formula & space group & system & functional & remark & result \\
\hline
PtNi4GeSi2 & Pmm2 & 1/1 superlattice & DFT-PBEsol & doubtful: the average over energy may be far from the value at the Fermi level itself, and can even change the other way & density of states within about 0.4 eV of the Fermi level 0.603 states/eV per atom \\
In2AlGaAs2Bi2 & Pmm2 & 2/2 superlattice & PET-MAD-S 1.6 (machine-learned potential) & - & formation energy -0.19 eV per atom \\
ZnSnSe2 & - & two-dimensional crystal, bilayer, parallel stacking, Se over Zn & HSE03 & doubtful & ionization energy 6.58 eV \\
cadmium chloride & - & two-dimensional crystal & HSE06@PBE & - & theoretical band gap 5.31 eV \\